DFT results

r2SCAN predicts that a Ga atom (bonded to 4 O; 3.40 Å from the defect) at interstitial H (charge +1; as a hydroxyl; nearest metals Ga at 2.5 Å, Ga at 2.6 Å, Ga at 2.9 Å, Ga at 3.0 Å and Ga at 3.3 Å) in amorphous Ga2O3 (a-Ga2O3) (remark: not checked against measurements; a learned potential made the glass; without the cell's charged background, about 0.2 eV higher per unit of positive charge; with the core hole its sign may differ) has a Ga 1s binding energy shift without final-state effects, relative to the Ga average in the defect-free film of 0.32 eV and an initial-state gallium 1s core-electron binding energy minus that of the same atom without the defect of 0.05 eV.
r2SCAN predicts that a Ga atom (bonded to 4 O; 3.04 Å from the defect) at an O vacancy holding one H (charge -1; as H on metal; the missing O was bonded to 2 In and 1 Ga; nearest metals In at 1.8 Å, Ga at 2.1 Å, In at 2.4 Å, In at 3.5 Å and Ga at 3.5 Å) in amorphous InGaZnO4 (cooled at 270 K/ps) (remark: not checked against measurements; a learned potential made the glass; it may ionize in a larger cell; metals trap two of the electrons, and in HSE06 such forms are almost never as stable as charge +1; without the cell's charged background, about 0.2 eV higher per unit of positive charge; with the core hole its sign may differ) has a Ga 1s binding energy shift without final-state effects, relative to the Ga average in the defect-free film of -0.07 eV and an initial-state gallium 1s core-electron binding energy minus that of the same atom without the defect of -0.09 eV.